Calculated properties

α-cristobalite SiO2(101) at a hydroxyl coverage of 4.9 nm⁻² (one OH per silanol Si), reaction Sn-O-H* + Sn(NMe2)4 → Sn-O-Sn(NMe2)3* + HNMe2 (next cycle's ligand exchange; following O-H* + SnCl4 → O-SnCl3* + HCl and then O-SnCl3* + H2O → O-SnCl2(OH)* + HCl and then O-SnCl2(OH)* + H2O → O-SnCl(OH)2* + HCl and then O-SnCl(OH)2* + H2O → O-Sn(OH)3* + HCl; the grafted Sn is bonded to one O and one OH of the surface), slab area 1.63 nm² per cell | HSE06-D3(BJ)//r²SCAN+rVV10 (remark: the starting surface has a lower form) | lowest unoccupied level of the slab (after the step, with any gaseous product gone, relative to vacuum): -1.57 eV